Calculated properties

formula; case; method; remark; result
Si(100)-(2×1):Cl with one Cl per dimer atom; "etch step (*Si)2(*SiCl)SnCl + Cl2(g) → (*Si)2SnCl2 + *SiCl2 (Cl2 breaking the Sn-Si dimer bond; Sn in place of the reacting Si atom), 1.18 nm² slab model"; RPBE//r²SCAN+rVV10; "not checked against measurements; other bonds change too; the product isn't quite the equation's"; reaction energy ΔEr (product relative to isolated reactants) -0.56 eV
uncovered Al(111) surface; "reaction C5H5* → C5H4* + H* (ligand's decomposition on a metal; following CpH → C5H5* + H), lateral cell area of 1.10 nm²"; r²SCAN+rVV10; -; "ΔZPE‡ -0.24 eV; change in zero-point energy on reaction -0.17 eV"